r2SCAN+rVV10//rev-vdW-DF2 predicts that adsorbed HCN on Al-terminated Ni2Al3(10-11) (remark: the same calculation in rev-vdW-DF2 missed its lab check) has a chemisorption or physisorption energy (negative if bound) of -2.66 eV and an E_form (ref. CH4(g), NH3(g), H2(g)) of 0.92 eV.
RPBE-D3//r2SCAN+rVV10 predicts that hexafluorobutadiene adsorbed on bare bixbyite Y2O3(111) (coverage 0.52 per nm², intact) (remark: not checked against measurements; at best metastable, as a reacted form is lower in r2SCAN+rVV10) has an E_slab+ads − E_slab − E_ads,free of -2.05 eV.
RPBE//rev-vdW-DF2 predicts that SiH3N(CH3)2/PF3-covered δ-Ni2Si(100) (b < a < c, Ni-terminated, 2.9 PF3/nm²) (in-plane cell area 1.05 nm²) (remark: the same calculation in rev-vdW-DF2 missed its lab check on clean surfaces; the layer rearranges into a higher form than its reference, and a lower one may exist; an adsorbed state may be short-lived; it may split as it lands) has a chemisorption or physisorption energy (negative if bound) of -0.49 eV and a shift in adsorption energy vs. the clean surface (positive if weaker) of 0.65 eV.
RPBE//rev-vdW-DF2 gives RuCl4(ads) on RuAl(100) (Al-term., 4.7 C2H5/nm² preadsorbed) (in-plane cell area 1.07 nm²) (remark: the same calculation in rev-vdW-DF2 missed its lab check on clean surfaces; the layer rearranges into a higher form than its reference, and a lower one may exist) a chemisorption or physisorption energy (negative if bound) of -1.74 eV and a shift in adsorption energy vs. the clean surface (positive if weaker) of 3.76 eV.